Calculated properties

V$_{13}$Mo$_{3}$ [Amm2, #38] | r2SCAN | cell length a 6.043 Å | cell length b 8.266 Å | length of lattice vector c 8.757 Å
TiV5Sb2 [P-4m2], Si substituting for Sb, 1 in 8 | HSE06 | average DOS within approximately ±0.4 eV of the Fermi level 0.685 states/eV per atom
Ti3Ru [Immm], (010) surface, 6.7 Å film | LDA | surface energy 2.42 J/m²
W$_{2}$MoN$_{3}$ [P1, #1], neutral Mo vacancy, 36-atom cell, from the pure elements | HSE06 (remark: doubtful: it includes the strain energy of another functional's geometry) | defect formation energy -2.49 eV
ordered Hf$_{0.5}$Zr$_{0.5}$O$_{2}$ [I4$_{1}$md, #109], neutral O vacancy (site 1 of 5), 24-atom cell, from the pure elements | PBEsol | defect formation energy 5.99 eV
PuCu$_{2}$Si$_{2}$ [I4/mmm, #139], Ni on the Cu site, 1 in 10 | LDA (remark: not the ground state) | average DOS within approximately ±0.4 eV of the Fermi level 1.475 states/eV per atom | spin polarisation in the vicinity of the Fermi level 78.91 % | total spin magnetic moment of the cell 25.14 μ_B | largest local spin magnetic moment μ$_{spin}$ 4.729 μ_B
CrZrCN(11-20) surface [R3m, #160], 7.9 Å film | PBEsol+DMFT (remark: not the ground state) | largest persistent d-electron local moment in the paramagnet 1.538 μ_B | maximum instantaneous local moment of a d shell 2.329 μ_B
Mn$_{3}$Fe$_{2}$Co$_{2}$(11-20) surface [R3m, #160], 3.6 Å film | HSE06 | magnetization M 3.08 μ_B/atom
NaCaLuH$_{6}$ [P-6, #174] | r2SCAN | cell length a 5.748 Å | length of lattice vector c 3.383 Å
Cu$_{3}$Si$_{2}$ [R-3m, #166], neutral Cu vacancy (next to 6 Cu and 6 Si), 35-atom cell | r2SCAN | average DOS within approximately ±0.4 eV of the Fermi level 0.291 states/eV per atom
V$_{3}$WCr(001) surface [C2/m, #12], 5.8 Å film | r2SCAN | avg. NN distance r$_{NN}$ 2.422 Å | film thickness measured between the outermost atomic centers 4.832 Å | closest atom–atom distance 2.375 Å
orthorhombic CoSe$_{2}$(010) surface, 17.2 Å film | BEEF-vdW | surface energy 0.41 J/m²
InNiGe(110) surface [F-43m, #216], 10.4 Å film | LDA | average DOS within approximately ±0.2 eV of the Fermi level 0.490 states/eV per atom
NiAs-type IrSb | rMS-RPBEl | average DOS within approximately ±0.4 eV of the Fermi level 0.481 states/eV per atom
CdGeO$_{3}$ [R-3c, #167] | PBEsol | computed E$_{gap}$ 1.08 eV
Sc$_{2}$CuSe$_{4}$ [I4$_{1}$/amd, #141], Br on the Se site, 1 in 16 | HSE06 | average DOS within approximately ±0.4 eV of the Fermi level 0.332 states/eV per atom